Formula  System  Method  Remark  Result
the gas-phase reaction NbH5 + NH3 → NbH4(NH2) + H2  -  ωB97M-V//PBE0-D3(BJ)  not checked against measurements  reaction enthalpy at 298 K -136.6 kJ/mol; Gibbs energy of reaction at 298 K and 1 bar -126 kJ/mol; Gibbs energy of reaction at 500 K and 1 bar -121 kJ/mol; Gibbs energy of reaction at 700 K and 1 bar -116 kJ/mol
gas-phase reaction SiBr2 → SiBr + Br  -  RPBE//PBE0-D3(BJ)  -  reaction enthalpy at 298 K 339.8 kJ/mol
gas-phase reaction Ti(N(CH3)2)2Cl2 → Ti(N(CH3)2)2Cl + Cl  -  RPBE//PBE0-D3(BJ)  not checked against measurements  reaction enthalpy at 298 K 421.8 kJ/mol
gas-phase abstraction Ru(CH2CHCHCH2)(PhEt) + Cl → Ru(cyclo[C(CHCH3)CHCHCHCHCH])(CH2CHCHCH2) + HCl  PhEt: ethylbenzene  PW6B95-D3(BJ)//ωB97X-D3(BJ)  the same calculation in ωB97M-V missed its lab check on transition metals' reaction enthalpies  reaction enthalpy at 298 K -64.9 kJ/mol
protonolysis reaction MoCl5 + (CH3)3CNH2 → Mo((CH3)3CNH)Cl4 + HCl in the gas phase  -  PBE0-D3(BJ)//ωB97X-D3(BJ)  the same calculation in ωB97M-V missed its lab check on transition metals' reaction enthalpies  reaction enthalpy at 298 K -35.5 kJ/mol
the gas-phase reaction Ni(acac)2 → Ni(CH3C(O)CHCO)(acac) + CH3  acac: acetylacetonate  rev-vdW-DF2//PBE0-D3(BJ)  not checked against measurements; a ground state's spin is unsure  reaction enthalpy at 298 K 301.1 kJ/mol
gas-phase reaction SbH2(iBu) → SbH + isobutane  -  ωB97M-V//PBE0-D3(BJ)  not checked against measurements  reaction enthalpy at 298 K 61.2 kJ/mol; Gibbs energy of reaction at 298 K and 1 bar 23 kJ/mol; Gibbs energy of reaction at 500 K and 1 bar -4 kJ/mol; Gibbs energy of reaction at 700 K and 1 bar -31 kJ/mol
the gas-phase ligand exchange SiH2Cl2 + AlH3 → SiH3Cl + AlH2Cl  -  CCSD(T)//ωB97X-D3(BJ)  not checked against measurements  reaction enthalpy at 298 K -71.7 kJ/mol
the gas-phase ligand exchange SiF4 + Al(CH3)2Cl → SiClF3 + Al(CH3)2F  -  ωB97M-V//ωB97X-D3(BJ)  not checked against measurements  reaction enthalpy at 298 K 30.4 kJ/mol; Gibbs energy of reaction at 100 °C and 1 bar 24.8 kJ/mol; Gibbs energy of reaction at 200 °C and 1 bar 23.2 kJ/mol; Gibbs energy of reaction at 300 °C and 1 bar 21.6 kJ/mol; Gibbs energy of reaction at 400 °C and 1 bar 20.0 kJ/mol
gas-phase reaction SiMe4 + H2S → SiMe3(SH) + CH4  -  CCSD(T)//PBE0-D3(BJ)  not checked against measurements  reaction enthalpy at 298 K -65.4 kJ/mol
gas-phase abstraction reaction of WOCl4 with SiH3 to give WOCl3 and SiH3Cl  -  r²SCAN-D4//ωB97X-D3(BJ)  the same calculation in ωB97M-V missed its lab check on transition metals' reaction enthalpies; strong spin-orbit coupling is left out  reaction enthalpy at 298 K -137.0 kJ/mol
the gas-phase reaction TaH5 + H2S → TaH4(SH) + H2  -  ωB97M-V//PBE0-D3(BJ)  not checked against measurements  reaction enthalpy at 298 K -130.5 kJ/mol; Gibbs energy of reaction at 298 K and 1 bar -122 kJ/mol; Gibbs energy of reaction at 500 K and 1 bar -117 kJ/mol; Gibbs energy of reaction at 700 K and 1 bar -113 kJ/mol
gas-phase reaction RuO4 → RuO3 + O  -  ωB97M-V//PBE0-D3(BJ)  not checked against measurements; unsure, as CCSD(T) disagrees  reaction enthalpy at 298 K 323.3 kJ/mol
protonolysis reaction ScCl3 + (CH3)3CNH2 → Sc((CH3)3CNH)Cl2 + HCl in the gas phase  -  PBE0-D3(BJ)//ωB97X-D3(BJ)  the same calculation in ωB97M-V missed its lab check on transition metals' reaction enthalpies  reaction enthalpy at 298 K 84.6 kJ/mol
gas-phase reaction SiH3(NHiPr) → SiH4 + HN=CMe2  -  PBE0-D3(BJ)  not checked against measurements  reaction enthalpy at 298 K 126.1 kJ/mol; reaction entropy at 298 K and 1 bar 141 J/(mol K)
gas-phase reaction cyclo[CH(CH(CH3)2)CH2CH2CH(CH3)CH2CH2] → cyclo[CH(CH(CH3)2)CH2CH2CH(CH3)CHCH] + H2  -  ωB97M-V//PBE0-D3(BJ)  not checked against measurements  reaction enthalpy at 298 K 118.4 kJ/mol